Calculated properties

rev-vdW-DF2 predicts that a NO overlayer on the Si-terminated (011) face of IrSi (b < a < c axis setting) (1.57 nm² cell) (remark: not checked against measurements; the surface itself rearranges) has a mean adsorption energy per adsorbate (negative if bound) (6.4 per nm²) of -1.69 eV and a mean adsorption energy per adsorbate (negative if bound) (7.6 per nm²) of -1.61 eV. HSE06 on r2SCAN geometries predicts that an O atom (bonded to 4 In; 2.49 Å from the defect) at an O vacancy holding two H (charge 0; as two H on metals; the missing O was bonded to 2 In and 1 Ga; nearest metals Ga at 1.9 Å, In at 2.3 Å, In at 2.3 Å, In at 3.5 Å and Zn at 4.0 Å) in low-density amorphous InGaZnO4 (4.75 g/cm³) (remark: such values missed their lab check; a learned potential made the glass; the sign means little, as η is near 1) has a quadrupole coupling C_Q of ¹⁷O of 2.13 MHz.